Q: What does DFT-r2SCAN give for Sb substituting for Se (site 3 of 4) in Cd5HgSe6 in R3 (1 in 12)?
A: The cell parameter a is 7.527 Å, the c is 21.60 Å, the ⟨d$_{NN}$⟩ (dopant site, 4-fold coordination) is 2.763 Å and the relative variation of the volume per atom is 1.560 %.

Q: What does DFT-PBEsol give for the (110) NaCl-type gadolinium phosphide surface (10.0 Å film)?
A: The N(E) within ~0.2 eV of E$_F$ is 0.285 states/eV per atom and the largest on-site spin moment is 6.819 Bohr magnetons.